We ran HSE06 on a H$_{2}$V$_{2}$O$_{5}$(100) slab (space group No. 12) (film thickness 11.9 Å) (remark: doubtful: it includes the strain energy of another functional's geometry) and found that its surface energy per unit area is 0.60 J/m2.